Computed values

compound; symmetry; case; method; remark; result
hexagonal-diamond Ge; P63/mmc; (11-20) surface, 10.0 Å film, hydrogen-capped; r2SCAN meta-GGA; -; CBM depth below vacuum 3.24 eV
Ba₂ZrRuO₆; P4/mmm; Sr substituting for Ba, 1 in 8; DFT (PBEsol); doubtful; ΔE_sub 0.19 eV
w-BN; P63mc; (10-10) surface, 4.4 Å film; non-SCC DFTB+LJ (tight binding); -; specific surface energy -1.21 J/m²
barium carbonate(001) slab; Pnma; 17.7 Å film; PBE+D3(BJ); -; CBM depth below vacuum 0.53 eV
GeBi₂Sb₂Te₇; P3m1; neutral Sb vacancy defect (site 1 of 2), 36-atom cell, from the pure elements; rev-vdW-DF2; -; defect formation enthalpy ΔHf 2.07 eV
ordered Mo₀.₅W₀.₅O₃; P4mm; P substituting for O (next to 1 W), under +1.5% of biaxial strain in the (001) plane, 4.17% P; r2SCAN meta-GGA; doubtful: the moment doesn't fit the electron count, so bands are partly filled on this k-mesh; "net μ_spin per cell 2.124 Bohr magnetons; maximum local spin moment 0.750 Bohr magnetons"
Si4Ge3Sn; P3m1; neutral Si vacancy (next to 3 Ge and 1 Si), 32-atom cell; LAK; -; density of states within about 0.4 eV of the Fermi energy 0.136 states/eV per atom
MoReS4; Pm; sheet, 1 layer; PBE+D3(BJ); -; work function φ 4.47 eV
Zr₃RuW₂Si₃(010) slab; Amm2; 6.1 Å film; DFT (PBE); -; work function φ 3.87 eV
InGaNAs; P3m1; (11-20) surface, 5.4 Å film; r²SCAN+D3(BJ); -; ionization energy 4.92 eV
Ga₂AlAs₃; Imm2; Ge substituting for As (next to 2 Al and 2 Ga), 1 in 15; revPBE+D3(BJ); doubtful: it includes the strain energy of another functional's geometry; ΔE_sub 1.47 eV
nickel(II) sulfide; -; slab model of the (001) surface, about 14 Å thick, with Te for the outermost S; DFT-LDA; -; density of states within about 0.2 eV of the Fermi energy 0.700 states/eV per atom